ABC-type thermal Ru ALD on Ru(0001) (A = Ru(C6H6)(chd), B = CH3CH2I, C = H2), doses: 10 Pa for 2 s then 100 Pa for 10 s then 100 Pa for 10 s, with 5 s purges, chd: 1,3-cyclohexadiene by a mean-field microkinetic model on r2SCAN+rVV10//rev-vdW-DF2 (worse than guessing on published processes) (remark: this model missed its lab check; the model has no sink for the precursor's carbon, so any that stays limits growth; no growth of Ru, with solid C favoured; that may be false, as this functional puts deposition too far uphill; a gap in growth may be false, as a full layer can jam in the model) → net per-cycle Ru growth at 200 °C 0.0072 atoms/nm², net per-cycle Ru growth at 300 °C 0.017 atoms/nm²